We ran r2SCAN meta-GGA on monoclinic Pt2IrRh4Ni2 [C2/m] and found that its PDOS(EF) of nickel 3d orbitals per eV per atom of Ni is 1.22, its PDOS(EF) of rhodium 4d orbitals per eV per atom of Rh is 1.14, its PDOS(EF) of iridium 5d orbitals per eV per atom of Ir is 1.29 and its PDOS(EF) of platinum 5d orbitals per eV per atom of Pt is 0.74.
When orthorhombic Pt5Fe [Amm2] is calculated with r2SCAN meta-GGA, the PDOS(EF) of iron 3d orbitals per eV per atom of Fe is 0.59 and the PDOS(EF) of platinum 5d orbitals per eV per atom of Pt is 0.80.
We ran r2SCAN meta-GGA on orthorhombic Sn3LuEu4S12 [Pmc21] and found that its PDOS(EF) of europium 5d orbitals per eV per atom of Eu is 0.033, its PDOS(EF) of europium 4f orbitals per eV per atom of Eu is 3.87, its PDOS(EF) of lutetium 5d orbitals per eV per atom of Lu is 0.025, its PDOS(EF) of lutetium 4f orbitals per eV per atom of Lu is 0.00, its PDOS(EF) of tin 5s orbitals per eV per atom of Sn is 0.022 and its PDOS(EF) of tin 5p orbitals per eV per atom of Sn is 0.005.
We ran r2SCAN meta-GGA on hexagonal AuPdCa2As2 [P-6m2] and found that its PDOS(EF) of calcium 3d orbitals per eV per atom of Ca is 0.099, its PDOS(EF) of palladium 4d orbitals per eV per atom of Pd is 0.28, its PDOS(EF) of gold 5d orbitals per eV per atom of Au is 0.067, its PDOS(EF) of arsenic 4s orbitals per eV per atom of As is 0.016 and its PDOS(EF) of arsenic 4p orbitals per eV per atom of As is 0.30.
We ran r2SCAN meta-GGA on Y4MgZn2Ga [R-3m] and found that its PDOS(EF) of yttrium 4d orbitals per eV per atom of Y is 1.24, its PDOS(EF) of zinc 3d orbitals per eV per atom of Zn is 0.017, its PDOS(EF) of gallium 4s orbitals per eV per atom of Ga is 0.017 and its PDOS(EF) of gallium 4p orbitals per eV per atom of Ga is 0.36.
When cubic ZnRhRuTi [F-43m] is calculated with r2SCAN meta-GGA, the PDOS(EF) of titanium 3d orbitals per eV per atom of Ti is 0.77, the PDOS(EF) of ruthenium 4d orbitals per eV per atom of Ru is 0.82, the PDOS(EF) of rhodium 4d orbitals per eV per atom of Rh is 0.47 and the PDOS(EF) of zinc 3d orbitals per eV per atom of Zn is 0.025.
When orthorhombic Ni14CoMg [Amm2] is calculated with r2SCAN meta-GGA, the PDOS(EF) of cobalt 3d orbitals per eV per atom of Co is 1.13 and the PDOS(EF) of nickel 3d orbitals per eV per atom of Ni is 1.07.
When rhombohedral BiHgAs [R3m] is calculated with r2SCAN+rVV10, the PDOS(EF) of mercury 5d orbitals per eV per atom of Hg is 0.002, the PDOS(EF) of bismuth 6s orbitals per eV per atom of Bi is 0.023, the PDOS(EF) of bismuth 6p orbitals per eV per atom of Bi is 0.15, the PDOS(EF) of arsenic 4s orbitals per eV per atom of As is 0.018 and the PDOS(EF) of arsenic 4p orbitals per eV per atom of As is 0.22.